Simulation summary

Compound & Symmetry & Theory & Formation energy [eV per atom] \\
\hline
In₂TaO₅ & C2/c, #15 & DFT (r2SCAN) & -2.26 \\